First-principles data

When trigonal Fe9Al2Ge (No. 164) is calculated with HSE06, the heat of formation is -0.14 eV atom⁻¹.
When monoclinic FeTaTe3 (No. 11) (FM state) is calculated with LDA (remark: doubtful: it includes the strain energy of another functional's geometry), the heat of formation is -0.25 eV atom⁻¹.
We ran PBEsol on tetragonal CrMoO6 (No. 123) and found that its heat of formation is -1.60 eV atom⁻¹.
When tetragonal Hf4RuRh (No. 123) is calculated with HSE06 (remark: doubtful: it includes the strain energy of another functional's geometry), the heat of formation is -0.67 eV atom⁻¹.
We ran SevenNet-l3i5 (machine-learned potential) on trigonal LiVTe2 (No. 164) and found that its heat of formation is -0.45 eV atom⁻¹.
When tetragonal ordered ZrSi0.5Ge0.5O4 (No. 119) is calculated with PBEsol, the heat of formation is -2.96 eV atom⁻¹.
We ran HSE06 on orthorhombic NbCuAl (No. 74) and found that its heat of formation is -0.34 eV atom⁻¹.
We ran r2SCAN on Mg2Sn2S3Se (R-3m) and found that its heat of formation is -0.96 eV atom⁻¹.
When monoclinic ordered Bi2Te1.5S1.5 (No. 8) is calculated with rev-vdW-DF2, the heat of formation is -0.30 eV atom⁻¹.
When hexagonal La3InN2 (No. 194) is calculated with r2SCAN, the heat of formation is -1.21 eV atom⁻¹.
When tetragonal Ba2TlSbO6 (No. 123) is calculated with r2SCAN, the heat of formation is -2.09 eV atom⁻¹.
When cubic Ca2Au6In (No. 225) is calculated with MS2 (remark: doubtful: it includes the strain energy of another functional's geometry), the heat of formation is -0.40 eV atom⁻¹.